Relaxed structures from a DFT study of C on Si's site next to Si on C's site in SiC (P63mc)

They can include metastable forms and reference structures, such as a clean host or a free molecule. Learned potentials proposed many of the starting structures, and made any amorphous part.

A periodic cell (200 C and 200 Si atoms, charge +1, net moment 1 μB), relaxed in r2SCAN:
400
Lattice="15.3893 0 0 -7.6947 13.3275 0 0 0 20.1545" pbc="T T T"
Si 12.312 0.001 0
Si -1.539 2.666 -0.001
Si 10.774 2.667 0
Si -3.078 5.331 0.001
Si -0.001 5.331 0
Si 9.235 5.332 0
Si -4.617 7.997 -0.001
Si -1.54 7.997 0
Si 1.538 7.996 0.001
Si 4.616 7.997 0.001
Si 7.695 7.997 0
Si 3.077 10.662 0.001
Si 6.156 10.662 0
C 6.157 -0.001 1.881
C 9.236 0.001 1.884
C 12.312 0.001 1.89
C 15.385 0.002 1.881
C -1.539 2.666 1.89
C 1.536 2.666 1.883
C 4.617 2.668 1.881
C 7.697 2.667 1.884
C 10.773 2.666 1.89
C -3.078 5.331 1.891
C 0 5.33 1.891
C 3.074 5.332 1.886
C 6.158 5.333 1.884
C 9.235 5.332 1.89
C -4.617 7.997 1.89
C -1.54 7.997 1.891
C 1.537 7.996 1.891
C 4.616 7.997 1.89
C 7.695 7.997 1.89
C -3.079 10.66 1.883
C -0.001 10.659 1.886
C 3.077 10.662 1.89
C 6.155 10.662 1.891
C 9.232 10.658 1.881
C -4.62 13.326 1.88
Si 0 1.776 2.517
Si 3.075 1.779 2.503
Si 6.158 1.779 2.504
Si 9.235 1.778 2.515
Si 12.312 1.777 2.519
Si -1.539 4.442 2.52
Si 1.538 4.44 2.519
Si 4.617 4.449 2.505
Si 7.696 4.444 2.515
Si 10.773 4.443 2.519
Si -3.079 7.108 2.52
Si -0.002 7.107 2.52
Si 3.077 7.108 2.518
Si 6.156 7.109 2.517
Si 9.234 7.109 2.519
Si -4.618 9.774 2.517
Si -1.542 9.774 2.519
Si 1.538 9.773 2.518
Si 4.616 9.774 2.519
Si 7.695 9.773 2.518
Si -6.165 12.434 2.5
Si -3.078 12.436 2.503
Si 0.005 12.436 2.505
Si 3.079 12.439 2.517
Si 6.155 12.44 2.518
C 0.001 1.775 4.418
C 3.076 1.778 4.396
C 6.159 1.779 4.399
C 9.235 1.777 4.414
C 12.312 1.777 4.416
C -1.539 4.442 4.417
C 1.539 4.437 4.421
C 7.695 4.444 4.414
C 10.773 4.443 4.416
C 4.617 4.456 4.396
C -3.079 7.109 4.417
C -0.002 7.107 4.419
C 3.076 7.109 4.415
C 6.156 7.111 4.414
C 9.234 7.109 4.416
C -4.619 9.776 4.418
C -1.544 9.777 4.421
C 1.538 9.772 4.415
C 4.616 9.773 4.415
C 7.694 9.773 4.417
C -6.174 12.429 4.386
C -3.078 12.438 4.396
C 0.011 12.433 4.396
C 3.08 12.439 4.414
C 6.155 12.439 4.417
Si 9.237 -0.001 5.031
Si 12.313 0 5.037
Si -1.538 2.665 5.038
Si 1.541 2.657 5.041
Si 4.618 2.682 4.993
Si 7.696 2.667 5.03
Si 10.774 2.666 5.036
Si -3.078 5.331 5.038
Si -0.001 5.329 5.04
Si 3.077 5.333 5.032
Si 6.157 5.335 5.031
Si 9.235 5.333 5.036
Si -4.617 7.998 5.038
Si -1.542 7.997 5.039
Si 1.538 7.996 5.036
Si 4.616 7.997 5.035
Si 7.695 7.998 5.037
Si -6.158 10.664 5.038
Si -3.085 10.669 5.041
Si 0.001 10.661 5.032
Si 3.078 10.662 5.035
Si 6.155 10.662 5.037
Si -7.695 13.325 5.038
Si -4.64 13.314 4.975
Si -1.525 13.321 4.993
C -4.654 13.306 6.833
C 9.237 0 6.925
C 12.314 -0.001 6.929
C 1.546 2.647 6.949
C -1.536 2.663 6.929
C 4.62 2.692 6.877
C 7.696 2.667 6.929
C 10.775 2.666 6.928
C -3.077 5.332 6.928
C 0.001 5.326 6.933
C 3.079 5.332 6.926
C 6.157 5.334 6.925
C 9.235 5.333 6.928
C -4.617 8.001 6.929
C -1.543 8.001 6.933
C 1.538 7.996 6.928
C 4.616 7.997 6.928
C 7.695 8 6.929
C -6.157 10.668 6.938
C -3.091 10.678 6.949
C 0.001 10.663 6.926
C 3.077 10.662 6.928
C 6.152 10.66 6.928
C -7.69 13.324 6.938
C -1.514 13.317 6.877
Si 4.592 0.874 7.33
Si 7.698 0.888 7.543
Si 3.082 3.555 7.547
Si 6.157 3.557 7.543
Si -1.536 11.554 7.547
Si 1.56 0.856 7.576
Si 10.778 0.89 7.555
Si 13.855 0.887 7.558
Si 0.005 3.544 7.56
Si 9.239 3.557 7.557
Si 12.316 3.555 7.557
Si -1.539 6.22 7.559
Si 1.538 6.219 7.554
Si 4.618 6.222 7.555
Si 7.699 6.224 7.555
Si 10.775 6.223 7.557
Si -3.084 8.895 7.56
Si -0.001 8.885 7.554
Si 3.077 8.885 7.557
Si 6.155 8.885 7.558
Si 9.234 8.89 7.558
Si 7.687 11.546 7.564
Si -4.635 11.585 7.576
Si 1.541 11.551 7.555
Si 4.616 11.55 7.558
C 7.73 0.898 9.45
C 6.182 3.581 9.45
Si 4.36 0.741 9.525
C 1.627 0.77 9.532
C 10.791 0.893 9.453
C 13.866 0.886 9.455
C 0.022 3.524 9.456
C 3.069 3.579 9.454
C 9.244 3.56 9.455
C 12.322 3.556 9.455
C -1.536 6.222 9.456
C 1.535 6.223 9.453
C 4.62 6.223 9.455
C 7.707 6.234 9.453
C 10.779 6.228 9.455
C -3.094 8.919 9.456
C 0.001 8.88 9.452
C 3.078 8.885 9.455
C 6.154 8.884 9.455
C 9.239 8.9 9.455
C -1.522 11.532 9.454
C 7.676 11.54 9.46
C 1.544 11.552 9.455
C 4.615 11.55 9.455
C -4.676 11.686 9.532
Si 1.562 2.622 10.093
Si -1.532 2.66 10.08
Si 7.715 2.678 10.085
Si 10.784 2.67 10.079
Si -3.074 5.333 10.079
Si 0.004 5.319 10.08
Si 9.243 5.339 10.079
Si 3.075 5.365 10.09
Si 6.174 5.366 10.084
Si -4.619 8.006 10.08
Si -1.547 8.006 10.08
Si 1.543 7.999 10.083
Si 4.619 8.003 10.081
Si 7.699 8.01 10.08
Si 0.028 10.643 10.09
Si -3.104 10.704 10.093
Si 3.084 10.661 10.081
Si 6.147 10.657 10.083
Si 9.213 10.673 10.092
Si 1.578 13.326 10.084
Si 4.631 13.325 10.08
Si 7.694 13.304 10.092
Si 4.64 2.871 10.186
C -4.82 13.21 10.181
Si -1.35 13.245 10.185
C -4.671 13.297 11.826
C 9.24 0 11.973
C 12.312 0 11.968
C -1.537 2.665 11.967
C 1.538 2.665 11.969
C 4.624 2.7 12.027
C 7.701 2.67 11.97
C 10.777 2.667 11.968
C -3.076 5.333 11.967
C 0.001 5.329 11.966
C 3.079 5.336 11.974
C 6.158 5.337 11.973
C 9.237 5.334 11.968
C -4.617 7.999 11.967
C -1.54 7.999 11.966
C 1.538 7.996 11.969
C 4.616 7.997 11.97
C 7.695 7.998 11.968
C -3.078 10.662 11.969
C 0.005 10.661 11.974
C 3.077 10.661 11.97
C 6.15 10.659 11.971
C 9.221 10.655 11.974
C -1.506 13.318 12.027
C 7.682 13.321 11.974
Si -0.005 1.772 12.6
Si 3.065 1.759 12.565
Si 6.174 1.788 12.622
Si 9.243 1.779 12.605
Si 12.314 1.777 12.601
Si -1.539 4.442 12.599
Si 1.538 4.444 12.602
Si 10.776 4.445 12.6
Si 4.619 4.477 12.641
Si 7.701 4.45 12.605
Si -3.079 7.109 12.599
Si -0.002 7.107 12.598
Si 3.077 7.115 12.607
Si 6.159 7.116 12.605
Si 9.235 7.111 12.601
Si -4.624 9.773 12.6
Si -1.539 9.773 12.602
Si 1.544 9.77 12.607
Si 4.616 9.773 12.605
Si 7.687 9.771 12.606
Si -6.173 12.429 12.592
Si -3.1 12.437 12.565
Si 0.03 12.424 12.641
Si 3.086 12.438 12.605
Si 6.149 12.435 12.605
C -0.002 1.776 14.491
C 3.078 1.761 14.468
C 6.161 1.78 14.502
C 9.235 1.777 14.497
C 12.312 1.777 14.494
C -1.539 4.442 14.493
C 1.541 4.441 14.494
C 7.695 4.445 14.497
C 10.773 4.443 14.494
C 4.616 4.454 14.516
C -3.078 7.109 14.493
C -0.001 7.108 14.492
C 3.077 7.11 14.498
C 6.156 7.111 14.497
C 9.233 7.109 14.494
C -4.619 9.773 14.491
C -1.539 9.776 14.494
C 1.54 9.772 14.498
C 4.615 9.773 14.497
C 7.692 9.773 14.497
C -6.156 12.439 14.486
C -3.092 12.447 14.468
C 0.009 12.433 14.516
C 3.08 12.438 14.497
C 6.154 12.437 14.497
Si 6.152 -0.001 15.113
Si 9.24 0.001 15.129
Si 12.312 0 15.121
Si 15.388 -0.001 15.116
Si -1.539 2.666 15.117
Si 1.539 2.661 15.108
Si 4.614 2.663 15.113
Si 7.7 2.669 15.124
Si 10.775 2.667 15.12
Si -3.077 5.332 15.118
Si -0.001 5.33 15.118
Si 3.073 5.336 15.129
Si 6.16 5.337 15.129
Si 9.236 5.333 15.12
Si -4.617 7.997 15.117
Si -1.54 7.997 15.118
Si 1.537 7.996 15.122
Si 4.616 7.998 15.123
Si 7.695 7.998 15.121
Si -3.082 10.665 15.108
Si 0.001 10.656 15.129
Si 3.078 10.661 15.123
Si 6.154 10.661 15.122
Si 9.232 10.662 15.116
Si -4.623 13.325 15.114
C -0.001 -0.001 17.003
C 3.076 -0.001 17
C 9.236 0.001 17.011
C 12.311 0 17.007
C -1.539 2.666 17.004
C 1.541 2.664 16.997
C 4.613 2.664 17
C 7.696 2.667 17.007
C 10.774 2.666 17.007
C -3.077 5.332 17.006
C 0 5.331 17.005
C 3.075 5.333 17.011
C 6.157 5.333 17.011
C 9.235 5.332 17.007
C -4.617 7.997 17.004
C -1.539 7.997 17.005
C 1.538 7.996 17.008
C 4.616 7.997 17.009
C 7.694 7.997 17.007
C -6.157 10.662 17.003
C -3.079 10.665 16.997
C 0 10.659 17.011
C 3.077 10.662 17.009
C 6.154 10.662 17.008
C -1.542 13.326 17
Si 1.538 0.888 17.632
Si 4.615 0.888 17.632
Si 7.694 0.888 17.634
Si 10.775 0.89 17.64
Si 13.85 0.889 17.635
Si 0 3.554 17.633
Si 3.076 3.554 17.634
Si 6.155 3.554 17.634
Si 9.236 3.555 17.638
Si 12.312 3.555 17.637
Si -1.539 6.22 17.637
Si 1.536 6.22 17.64
Si 4.616 6.221 17.64
Si 7.697 6.221 17.64
Si 10.774 6.22 17.637
Si -3.078 8.886 17.633
Si -0.001 8.883 17.64
Si 3.077 8.885 17.64
Si 6.156 8.885 17.639
Si 9.234 8.885 17.635
Si -1.541 11.549 17.634
Si 1.539 11.55 17.64
Si -4.618 11.55 17.632
Si 4.617 11.551 17.639
Si 7.694 11.55 17.635
C 1.537 0.889 19.526
C 4.616 0.888 19.525
C 7.694 0.888 19.528
C 10.774 0.89 19.532
C 13.849 0.89 19.529
C 0 3.554 19.528
C 3.076 3.554 19.528
C 6.155 3.554 19.528
C 9.235 3.555 19.531
C 12.312 3.555 19.532
C -1.539 6.22 19.532
C 1.537 6.22 19.533
C 4.616 6.22 19.533
C 7.696 6.22 19.532
C 10.773 6.22 19.532
C -3.078 8.885 19.528
C -0.001 8.883 19.533
C 3.077 8.885 19.534
C 6.155 8.885 19.533
C 9.234 8.884 19.529
C -4.617 11.55 19.526
C -1.54 11.55 19.528
C 1.538 11.55 19.533
C 4.616 11.551 19.533
C 7.694 11.55 19.529
Si 3.076 -0.001 20.146
Si 6.155 0 20.147
Si 15.387 0.001 20.149
Si 1.537 2.666 20.149
Si 4.616 2.666 20.147
Si 7.696 2.666 20.149
Si -3.079 10.661 20.149
Si 9.233 10.66 20.149
Si 9.235 0.001 20.151
Si 3.075 5.331 20.152
Si 6.157 5.332 20.151
Si -0.001 10.66 20.152

A periodic cell (200 C and 200 Si atoms), relaxed in r2SCAN:
400
Lattice="15.3893 0 0 -7.6947 13.3275 0 0 0 20.1545" pbc="T T T"
Si 9.233 0.001 0.001
Si 12.311 0.001 0.001
Si -1.539 2.665 -0.001
Si 7.694 2.665 -0.001
Si 10.772 2.665 0.001
Si -3.078 5.33 0
Si 0 5.33 0
Si 3.078 5.33 0.001
Si 6.156 5.33 0
Si 9.234 5.33 0
Si 1.539 7.997 0.001
Si 4.616 7.997 0.001
Si 3.078 10.663 0.002
C -0.002 0.002 1.884
C 3.078 0.003 1.881
C 6.157 0.002 1.884
C 9.233 0.001 1.891
C 12.312 0.001 1.891
C -1.539 2.665 1.89
C 1.536 2.668 1.882
C 4.62 2.668 1.882
C 7.694 2.665 1.89
C 10.772 2.665 1.891
C -3.078 5.33 1.89
C 0 5.33 1.89
C 3.078 5.33 1.89
C 6.155 5.33 1.89
C 9.233 5.33 1.89
C -4.617 7.995 1.884
C -1.539 7.994 1.884
C 1.539 7.997 1.89
C 4.616 7.997 1.89
C 7.694 7.994 1.884
C -3.076 10.661 1.881
C 0.002 10.665 1.886
C 3.078 10.663 1.89
C 6.153 10.665 1.886
C 9.232 10.661 1.881
Si 0.001 1.777 2.52
Si 3.078 1.786 2.504
Si 6.154 1.777 2.52
Si 9.233 1.777 2.522
Si 12.311 1.777 2.522
Si -1.539 4.442 2.52
Si 1.538 4.442 2.52
Si 4.617 4.442 2.52
Si 7.694 4.442 2.52
Si 10.772 4.442 2.521
Si -3.078 7.108 2.517
Si 0 7.107 2.518
Si 3.078 7.108 2.52
Si 6.155 7.107 2.518
Si 9.233 7.108 2.517
Si -4.617 9.772 2.508
Si -1.534 9.771 2.508
Si 1.539 9.774 2.519
Si 4.616 9.774 2.519
Si 7.689 9.771 2.508
Si -6.159 12.44 2.507
Si -3.075 12.44 2.507
Si -0.002 12.441 2.521
Si 3.078 12.44 2.522
Si 6.157 12.441 2.521
C 0.002 1.776 4.419
C 3.078 1.795 4.389
C 6.153 1.776 4.419
C 9.233 1.777 4.418
C 12.312 1.777 4.418
C -1.539 4.442 4.416
C 1.538 4.441 4.418
C 4.617 4.441 4.418
C 7.694 4.442 4.416
C 10.772 4.442 4.416
C -3.078 7.108 4.414
C 0.001 7.106 4.414
C 3.078 7.107 4.415
C 6.154 7.106 4.414
C 9.233 7.108 4.414
C -4.617 9.771 4.401
C -1.528 9.767 4.396
C 1.54 9.773 4.414
C 4.615 9.773 4.414
C 7.683 9.767 4.396
C -6.158 12.44 4.398
C -3.076 12.44 4.398
C -0.005 12.441 4.421
C 3.078 12.44 4.419
C 6.16 12.441 4.421
Si 0.009 0.001 5.047
Si 3.078 0.023 4.985
Si 6.146 0.001 5.047
Si 9.231 0.001 5.043
Si 12.313 0.001 5.043
Si -1.538 2.665 5.04
Si 1.541 2.664 5.042
Si 4.614 2.664 5.042
Si 7.693 2.665 5.04
Si 10.772 2.666 5.04
Si -3.078 5.331 5.039
Si 0.001 5.33 5.039
Si 3.078 5.331 5.039
Si 6.154 5.33 5.039
Si 9.233 5.331 5.039
Si -4.617 7.997 5.035
Si -1.536 7.995 5.034
Si 1.539 7.996 5.037
Si 4.616 7.996 5.037
Si 7.691 7.995 5.034
Si -3.063 10.653 5.004
Si 0.002 10.66 5.035
Si 3.078 10.662 5.038
Si 6.153 10.66 5.035
Si 9.219 10.653 5.004
C 3.078 0.037 6.84
C 9.229 0.001 6.934
C 12.316 0.001 6.934
C -1.536 2.664 6.929
C 1.544 2.661 6.939
C 4.611 2.661 6.939
C 7.691 2.664 6.929
C 10.772 2.666 6.929
C -3.077 5.33 6.929
C 0.002 5.328 6.929
C 3.078 5.332 6.928
C 6.153 5.328 6.929
C 9.233 5.33 6.929
C -4.617 7.998 6.929
C -1.536 7.994 6.925
C 1.54 7.996 6.927
C 4.615 7.996 6.927
C 7.691 7.994 6.925
C -3.054 10.648 6.878
C 9.209 10.648 6.878
C 0.003 10.66 6.925
C 3.078 10.661 6.927
C 6.152 10.66 6.925
C 0.018 0.002 6.95
C 6.137 0.002 6.95
Si -4.617 11.57 7.357
Si 1.579 0.881 7.583
Si 4.577 0.881 7.583
Si 7.683 0.889 7.563
Si 10.772 0.889 7.561
Si 13.861 0.889 7.563
Si 0.004 3.55 7.56
Si 3.078 3.559 7.566
Si 6.151 3.55 7.56
Si 9.232 3.553 7.559
Si 12.313 3.553 7.559
Si -1.536 6.217 7.558
Si 1.54 6.22 7.559
Si 4.616 6.22 7.559
Si 7.691 6.217 7.558
Si 10.772 6.219 7.559
Si -3.074 8.887 7.551
Si 0.003 8.884 7.558
Si 3.078 8.885 7.559
Si 6.153 8.884 7.558
Si 9.229 8.887 7.551
Si -1.534 11.543 7.56
Si 1.541 11.549 7.559
Si 4.614 11.549 7.559
Si 7.689 11.543 7.56
C 1.685 0.871 9.534
C 4.47 0.871 9.534
C 7.661 0.889 9.457
C 10.772 0.89 9.456
C 13.884 0.889 9.457
C 0.009 3.543 9.455
C 6.146 3.543 9.455
C 3.078 3.572 9.461
C 9.231 3.551 9.455
C 12.314 3.551 9.455
C -1.531 6.206 9.455
C 1.54 6.22 9.456
C 4.615 6.22 9.456
C 7.686 6.206 9.455
C 10.772 6.219 9.455
C -3.059 8.859 9.452
C 0.008 8.881 9.456
C 3.078 8.885 9.456
C 6.147 8.881 9.456
C 9.214 8.859 9.452
C -1.465 11.542 9.458
C 7.62 11.542 9.458
C 1.557 11.552 9.455
C 4.598 11.552 9.455
Si -4.617 11.823 9.548
Si 9.223 0 10.077
Si 12.322 0 10.077
Si -1.532 2.665 10.079
Si 1.556 2.673 10.091
Si 4.6 2.673 10.091
Si 7.688 2.665 10.079
Si 10.772 2.665 10.078
Si -3.077 5.328 10.078
Si 0.007 5.322 10.079
Si 3.078 5.338 10.082
Si 6.148 5.322 10.079
Si 9.232 5.328 10.078
Si -4.617 7.999 10.078
Si -1.523 7.977 10.08
Si 1.542 7.994 10.08
Si 4.613 7.994 10.08
Si 7.678 7.977 10.08
Si 0.041 10.659 10.083
Si 3.078 10.663 10.08
Si 6.114 10.659 10.083
Si -7.65 13.319 10.087
Si -1.585 13.319 10.087
C 3.078 0.236 10.167
Si -2.912 10.59 10.159
Si 9.067 10.59 10.159
C 3.078 0.06 11.822
C 6.157 0 11.968
C 9.231 0.001 11.966
C 12.313 0.001 11.966
C 15.387 0 11.968
C -1.538 2.666 11.967
C 1.538 2.679 11.974
C 4.618 2.679 11.974
C 7.694 2.666 11.967
C 10.772 2.666 11.967
C -3.078 5.331 11.967
C 0.001 5.331 11.968
C 3.078 5.336 11.972
C 6.154 5.331 11.968
C 9.233 5.331 11.967
C -4.617 7.996 11.967
C -1.533 7.992 11.972
C 1.541 7.996 11.971
C 4.615 7.996 11.971
C 7.688 7.992 11.972
C -3.041 10.638 12.028
C 9.196 10.638 12.028
C 0.01 10.658 11.975
C 3.078 10.662 11.97
C 6.145 10.658 11.975
Si 0.002 1.781 12.596
Si 3.078 1.792 12.588
Si 6.153 1.781 12.596
Si 9.233 1.778 12.597
Si 12.312 1.778 12.597
Si -1.538 4.443 12.598
Si 1.539 4.449 12.603
Si 4.616 4.449 12.603
Si 7.693 4.443 12.598
Si 10.772 4.443 12.598
Si -3.076 7.107 12.599
Si 0.003 7.105 12.601
Si 3.078 7.109 12.603
Si 6.152 7.105 12.601
Si 9.231 7.107 12.599
Si -4.617 9.767 12.605
Si -1.514 9.761 12.635
Si 1.544 9.772 12.605
Si 4.611 9.772 12.605
Si 7.67 9.761 12.635
Si 0.001 12.436 12.598
Si 3.078 12.44 12.596
Si 6.154 12.436 12.598
Si -6.146 12.452 12.557
Si -3.088 12.452 12.557
C 0 1.78 14.49
C 3.078 1.777 14.485
C 6.156 1.78 14.49
C 9.233 1.777 14.492
C 12.311 1.777 14.492
C -1.539 4.443 14.494
C 1.539 4.445 14.497
C 4.616 4.445 14.497
C 7.694 4.443 14.494
C 10.772 4.443 14.493
C -3.077 7.109 14.495
C 0.002 7.107 14.497
C 3.078 7.109 14.497
C 6.153 7.107 14.497
C 9.232 7.109 14.495
C -4.617 9.771 14.497
C -1.526 9.768 14.517
C 1.542 9.773 14.499
C 4.614 9.773 14.499
C 7.681 9.768 14.517
C -6.143 12.449 14.467
C -3.092 12.449 14.467
C -0.002 12.438 14.494
C 3.078 12.44 14.492
C 6.157 12.438 14.494
Si 0.005 0.002 15.105
Si 3.078 0.005 15.11
Si 6.15 0.002 15.105
Si 9.233 0.001 15.116
Si 12.312 0.001 15.116
Si -1.539 2.666 15.115
Si 1.539 2.667 15.113
Si 4.616 2.667 15.113
Si 7.694 2.666 15.115
Si 10.772 2.666 15.116
Si -3.078 5.331 15.117
Si 0 5.331 15.119
Si 3.078 5.333 15.12
Si 6.155 5.331 15.119
Si 9.233 5.331 15.117
Si -4.617 7.996 15.118
Si -1.536 7.993 15.126
Si 1.54 7.996 15.121
Si 4.615 7.996 15.121
Si 7.691 7.993 15.126
Si -6.156 10.666 15.106
Si -3.078 10.666 15.106
Si 0.006 10.662 15.126
Si 3.078 10.663 15.12
Si 6.149 10.662 15.126
C 0.002 0 16.997
C 3.078 0.002 17
C 6.153 0 16.997
C 9.234 0.001 17.005
C 12.311 0.001 17.005
C -1.539 2.666 17.004
C 1.539 2.666 17.002
C 4.616 2.666 17.002
C 7.694 2.666 17.004
C 10.772 2.666 17.005
C -3.078 5.331 17.006
C 0 5.331 17.007
C 3.078 5.332 17.008
C 6.156 5.331 17.007
C 9.233 5.331 17.006
C -4.617 7.996 17.005
C -1.538 7.994 17.011
C 1.539 7.997 17.009
C 4.616 7.997 17.009
C 7.694 7.994 17.011
C -6.157 10.666 16.998
C -3.078 10.666 16.998
C 0.003 10.664 17.012
C 3.078 10.664 17.009
C 6.152 10.664 17.012
Si 1.539 0.889 17.631
Si 4.616 0.889 17.631
Si 7.693 0.888 17.631
Si 10.772 0.889 17.636
Si 13.851 0.888 17.631
Si 0 3.554 17.634
Si 3.078 3.554 17.634
Si 6.156 3.554 17.634
Si 9.233 3.554 17.636
Si 12.311 3.554 17.636
Si -1.539 6.218 17.639
Si 1.539 6.22 17.638
Si 4.617 6.22 17.638
Si 7.695 6.218 17.639
Si 10.772 6.219 17.636
Si -3.078 8.887 17.632
Si 0.001 8.886 17.639
Si 3.078 8.886 17.639
Si 6.155 8.886 17.639
Si 9.233 8.887 17.632
Si -4.617 11.553 17.63
Si -1.539 11.552 17.632
Si 1.54 11.553 17.639
Si 4.615 11.553 17.639
Si 7.694 11.552 17.632
C 1.538 0.889 19.526
C 4.617 0.889 19.526
C 7.695 0.889 19.528
C 10.772 0.889 19.532
C 13.85 0.889 19.528
C -0.001 3.554 19.529
C 3.078 3.554 19.53
C 6.157 3.554 19.529
C 9.233 3.553 19.532
C 12.311 3.553 19.532
C -1.539 6.218 19.532
C 1.539 6.22 19.533
C 4.617 6.22 19.533
C 7.695 6.218 19.532
C 10.772 6.218 19.531
C -3.078 8.886 19.527
C 0 8.886 19.533
C 3.078 8.886 19.534
C 6.155 8.886 19.533
C 9.233 8.886 19.527
C -4.617 11.551 19.525
C -1.539 11.552 19.528
C 1.54 11.552 19.533
C 4.615 11.552 19.533
C 7.694 11.552 19.528
Si 3.078 0.001 20.147
Si 1.537 2.666 20.15
Si 4.618 2.666 20.15
Si -4.617 7.996 20.15
Si -6.156 10.663 20.148
Si -3.078 10.663 20.148
Si -0.001 0.001 20.15
Si 6.156 0.001 20.15
Si -1.539 7.995 20.151
Si 7.695 7.995 20.151
Si 0.001 10.664 20.152
Si 6.154 10.664 20.152
